Computed values

[transition-state theory on r2SCAN+rVV10] amorphous SiO_x (x = 1.5) in a supercell of composition Si44O66, one H2O molecule, at the migration bottleneck of one glass model, inside a ring with 10 Si and 9 O members, centred 2.52 Å from the nearest atom before gas insertion, tightest contact 1.76 Å from guest H to host O (remark: not checked against measurements; the glass is a bond-switching model; uncertain by an order of magnitude or more; a real film may be far more permeable): log10 permeability coefficient (mol m⁻¹ s⁻¹ Pa⁻¹) for that cell at 200 °C, dilute gas = -13.9, log10 permeability coefficient (mol m⁻¹ s⁻¹ Pa⁻¹) for that cell at 400 °C, dilute gas = -14.2, log10 permeability coefficient (mol m⁻¹ s⁻¹ Pa⁻¹) for that cell at 900 °C, dilute gas = -14.4
[rev-vdW-DF2] CH3C(CH2)CH3 adsorbed on Ru/Si-terminated CsCl-type RuSi(110) (remark: this method missed its lab check on binding energies): harmonic free energy of adsorption at 10 Pa and 200 °C = 0.47 eV, harmonic free energy of adsorption at 10 Pa and 300 °C = 0.73 eV, harmonic free energy of adsorption at 10 Pa and 400 °C = 0.98 eV
[r2SCAN on r2SCAN+rVV10 geometries] freestanding HfO2 membrane with (011) faces and 8 cation layers, derived from the polar oIII polymorph (Pca2_1), Ps along c, 1 × (F⁻ adsorbed on the + face, F replacing O on the − face) per cell of area 37 Å² (remark: not checked against measurements): γ_surf (mean of both faces, relative to the crystal and free HF and H2O at 0 K) = 1.02 J m⁻², E − E_ref (ref.: bulk monoclinic P21/c with isolated HF and H2O at 0 K) = 356.2 meV per cation, energy of the parent bulk crystal relative to the bulk monoclinic (P21/c) phase = 61.7 meV per cation, vacuum-level shift on going from the negatively to the positively polarised face = 2.08 eV
[HISS] oxygen interstitial (O_i) in amorphous In-Zn oxide with In:Zn = 1:1, at a site where it rests at charge 0 as a peroxide ion, with O bonded to Zn at 2.16 Å, In at 2.18 Å, In at 2.30 Å, and O bonded to Zn at 2.16 Å, In at 2.16 Å, In at 2.39 Å (remark: a learned potential made the glass; not checked against measurements, and a related check on crystals missed; a single hole may be bound too weakly; one site in one model; a lower form of another sort isn't counted): acceptor level (0/−) below Ec = 0.46 eV, double acceptor level (−/2−) below Ec = 1.72 eV, acceptor level (0/−) above Ev = 2.49 eV, double acceptor level (−/2−) above Ev = 1.23 eV
[r2SCAN+rVV10] t-Hf0.5Zr0.5O2 (101) slab in vacuum (P42/nmc, 6 cation layers), Miller indices referred to a 3.6 × 3.6 × 5.2 Å cell, alternating Hf and Zr planes, clean surface (remark: not checked against measurements): avg. bond length of surface O (CN = 3) = 2.23 Å, average Bader charge on surface O atoms bonded to 3 cations = -1.34 e, avg. bond length of surface O (CN = 4) = 2.20 Å, average Bader charge on surface O atoms bonded to 4 cations = -1.33 e
[PBE0-D3(BJ) on r2SCAN+rVV10 geometries] reduced-density amorphous SiO2, reaction Si-O + HF → Si-F + H-O of one molecule with one Si-O bond, for one representative 1.62 Å Si–O bond, attacked Si coordinated by 4 O, leaving O by 2 Si, Si–O–Si angle 129° (remark: barely checked against measurements; the glass is a bond-switching model; probably about 0.2 eV too low, to judge by coupled cluster on molecules): ETS (vs. free gas + empty glass) = 1.01 eV, activation energy Ea from the lowest-energy pre-reaction state at the bond = 1.39 eV
[LAK on r2SCAN geometries] amorphous In-Zn oxide (In:Zn = 1:5), O atom (bonded to 1 In and 3 Zn; 3.25 Å from the defect) at an O vacancy holding one H (charge +1; as H on metal; the missing O was bonded to 4 Zn; nearest metals Zn at 2.0 Å, Zn at 2.1 Å, Zn at 2.2 Å, Zn at 2.6 Å and Zn at 3.6 Å) (remark: such values missed their lab check; a learned potential made the glass; includes a lasting rearrangement of the glass): ¹⁷O NMR quadrupolar coupling parameter C_Q = 3.14 MHz
[DLPNO-CCSD(T)/CBS//B3LYP-D4 plus ωB97M-V/SMD solvation with no outer waters and a literature proton hydration energy] proton dissociation step [Zn(NH2OH)(H2O)5]^2+ <=> [Zn(NH2OH)(OH)(H2O)4]^+ + H^+ in water, ligand, in any protonation state: hydroxylamine (remark: the same calculation in ωB97M-V/SMD missed its lab check; the method's mean absolute error on like measurements is 4.4 log units; a structure keeps a stray imaginary mode): negative base-10 logarithm of the acid dissociation constant at 25 °C = 7.2
[RPBE ΔSCF on r2SCAN+rVV10 geometries] bare NiAl (110) substrate, Ru atom (in a molecule with no bond to the surface; bonded to 10 C) of intact adsorbed Ru(EtCp)2, adsorption density 1.08 nm⁻² (remark: not checked against measurements; the hole is probably overscreened in this small cell; a charge-transfer final state, so the main line may lie higher; less sure for a transition metal in a compound): core-level Ru 3d5/2 binding-energy shift (relative to Ru bonded to 10 C in gaseous Ru(EtCp)2, after adding the adsorbate-free surface's work function) = -0.60 eV
[r2SCAN+rVV10] bare W(110), reaction MoF6 → MoF5* + F* at a full inhibitor layer of 3-hexyne (bound by hexyne → C6H9* + ½ H2; 3.4 per nm²), 1.48 nm² cell (remark: not checked against measurements; from a constrained structure, not a true saddle; its electronic state is in doubt; the adsorbed precursor is ionized, so this holds only at about one per cell): Ea from the adsorbed state = 0.34 eV
[DFT (r2SCAN)] 180° domain wall on (11-20) in R3c LiNbO3, Y-type domain wall, biaxial strain of +1% (⊥ c) (remark: not checked against measurements): domain-wall energy = 167.3 mJ/m², barrier to domain-wall propagation by one step, whole wall moving together = 39.5 mJ/m², ΔP across the domain wall = 163.3 μC cm⁻²
[LAK on r2SCAN geometries] amorphous InGaZnO4, Ga atom (bonded to 4 O; 3.13 Å from the defect) at an O vacancy holding one H (charge -1; as H on metal; the missing O was bonded to 2 In, 1 Ga and 1 Zn; nearest metals Zn at 1.6 Å, Ga at 2.2 Å, In at 2.4 Å, Ga at 3.1 Å and In at 3.3 Å) (remark: such values missed their lab check; a learned potential made the glass; metals trap two of the electrons, and in HSE06 such forms are almost never as stable as charge +1): ⁷¹Ga quadrupolar coupling constant C_Q = 18.7 MHz
[RPBE + transition-state theory with r2SCAN vibrations] the Si adatom on Rh/Si-terminated MnP-type RhSi(010), ideal cut (remark: the same calculation in r2SCAN missed its lab check on pure metals' adatoms): log10 D_defect (cm²/s) at 300 °C, ⊥ [100] = -11.0, log10 of the surface mass-transport diffusivity δD (cm³/s) at 100 °C across [100], stoichiometric crystal = -28.1, log10 of the surface mass-transport diffusivity δD (cm³/s) at 300 °C across [100], stoichiometric crystal = -21.6, log10 of the surface mass-transport diffusivity δD (cm³/s) at 400 °C across [100], stoichiometric crystal = -19.8
[TASK on r2SCAN geometries] InGaZnO4 (R3m) with Sb on 11.1% of the Zn sites (1.4×10²¹ cm⁻³), crystal with Ga and Zn in separate layers, periodic array of neutral dopants, at the undoped r2SCAN lattice, no spin-orbit coupling (remark: not checked against measurements): cell volume times rms matrix element of the dopant potential between conduction states separated by 0.73 Å⁻¹ and lying 1.51 eV from the band edge = 150 eV Å³
[RPBE on rescaled r2SCAN geometries] Ni2Si (Pnma, orthorhombic), carbon trapped by the silicon vacancy, C uptake from CH4 with H2 evolution, at a site bordered by 6 Ni, counting the cost of creating the vacancy by moving one Si to its elemental phase (remark: not checked against measurements): E_sol (no ZPE) = 4.77 eV, solution energy E_sol with r²SCAN ZPE = 4.20 eV
[DFT (r2SCAN)] GaSb (F-43m, cubic), substitutional Y on the Ga site at the (111) intrinsic stacking fault, in the q = 0 charge state (remark: not checked against measurements): E_seg at the site nearest the fault plane, negative for binding = -0.184 eV, Δγ per 1% of sites (dilute random solution estimate) = -2.6 mJ/m²
[PBEsol on HSE06 geometries] film of Hf0.5Zr0.5O2 on SiO2-covered Si(001), model's only O atom bonded to one Hf and one Si in the amorphous Hf0.5Zr0.5O2 in a stack (remark: atoms' shifts narrowly missed their lab check; one small model of the interface; includes this model's interface dipole): initial-state O 1s binding-energy shift (relative to the mean line inside the amorphous SiO2 on the channel's upper face) = -0.11 eV
[DFT (r2SCAN)] Ni2Al3 (P-3m1, trigonal), Ru-on-Al substitution, Al(2d) site: defect relaxation volume (180-site supercell) = -0.1 Å³, shortest defect–Ni distance = 2.46 Å, Bader charge of the Ru defect atom = -1.01 e
[optB88-vdW//r2SCAN+rVV10] bare Cu(111), reaction Hf(MeCp)2Me(OMe) → Hf(MeCp)2(OMe)* + Me* (Hf(MeCp)2Me(OMe) = methoxo(methyl)bis(methylcyclopentadienyl)hafnium) at a full inhibitor layer of butylphosphonic acid (bound by BuPO3H2 → PC4H10O3* + ½ H2; 5.4 per nm²), 1.48 nm² cell (remark: not checked against measurements; a product has no bond to the surface, and might desorb; a surface atom is drawn up, over an unknown barrier; the inhibitors move aside, over an unknown barrier): ΔE, separated reactants → adsorbed products = 1.79 eV
[ωB97M-V//ωB97X-D3(BJ)] gas-phase dissociative electron attachment e⁻ + GaMeI → GaMe + I⁻ (remark: not checked against measurements): thermodynamic threshold energy at 0 K = -1.34 eV
[ωB97M-V//ωB97X-D3(BJ)] loss of Br⁻ from gaseous SnCl2Br2⁻ to give SnCl2Br (remark: not checked against measurements): ΔE_diss(0 K) = 2.26 eV
[HSE06 on r2SCAN+rVV10 geometries] polar orthorhombic (Pca21) HfO2 with La on 6.25% of the cation sites and Nb on 6.25% of the cation sites, stress-free, one quasi-random Hf28La2Nb2O64 cell, lowest unconstrained path found for polarization reversal in 32 formula units (remark: not checked against measurements): transition-state energy for polarization switching, relative to the initial polar state = 36.7 meV per formula unit
[transition-state theory on PBE0-D3(BJ) on r2SCAN+rVV10 geometries] Si44N62H26 supercell representing amorphous SiN:H with 20 at% H, one NH3 molecule (remark: not checked against measurements; the glass is a bond-switching model; may hold only below about 10^0 Pa; for the intact gas, which may also react with the glass; uncertain by an order of magnitude or more; a real film may be far more permeable; in some cells a lower path may be missing): log10 permeability in mol/(m s Pa) at 25 °C (dilute-gas limit, median of 5 cells) = -44.6
[DD-PBE0 on HSE06 geometries] sapphire (Al2O3), Sn-on-Al substitution, charge 0, spin 1/2, about C3 symmetry, nucleus: Al with 6 O at 1.85 to 1.97 Å, 3.67 Å from the atom with the most spin, mean of 3 alike (remark: this charge is never the stable one; the isotropic part lacks core polarization): isotropic hyperfine parameter a for ²⁷Al = 2.66 MHz, ²⁷Al dipolar hyperfine coupling b (A∥ = a_iso + 2b) = 0.28 MHz